Calculated properties

formula  space group  case  theory  remark  result
sandwich of non-crystalline Ta₂O₅ between TiN(001) slabs (oxygen content raised by 5.2 atoms per nm²)  -  Ta atom (bonded to 5 O at 1.83 to 2.18 Å; 3.3 Å into the amorphous Ta2O5 from the electrode's outer plane) in a stack  LAK ΔSCF on r2SCAN geometries  atoms' shifts narrowly missed their lab check; one small model of the interface; a final state screened by an electron from the metal, up to 1 eV under the poorly screened one; the shift's zero is unsure by a few tenths of an eV  Ta 4f core-electron binding energy shift (ΔCEBE), zeroed at the mean for amorphous Ta₂O₅ lying 3 to 5.5 Å from the metal -0.18 eV
rutile SnO2  P42/mnm  Ta on Sn's site next to Zn on Sn's site, charge -1, atom: Ta with 6 O at 1.88 to 2.10 Å, part of the defect  r2SCAN ΔSCF  such values missed their lab check, which had only other elements; the frozen core may make Ta's shifts 10 to 20% too large  Ta 4f core-level binding energy shift relative to substitutional Ta on the Sn site in charge state +1 -1.20 eV; Ta 4f BE shift due to initial-state effects, relative to the Ta-on-Sn defect at q = +1 -1.27 eV; final-state contribution to the Ta 4f core-level shift relative to Ta on the Sn site in charge state +1 0.07 eV
monoclinic hafnium oxide  P2₁/c, No. 14  interstitial tantalum atom (Taᵢ), charge -1, atom: Ta with 6 O at 2.09 to 2.34 Å and 4 Hf at 2.61 to 2.85 Å, part of the defect  PBEsol ΔSCF on r2SCAN geometries  such values missed their lab check, which had only other elements; the frozen core may make Ta's shifts 10 to 20% too large  Ta 4f core-level binding energy shift relative to substitutional Ta on the Hf site in charge state +1 -5.12 eV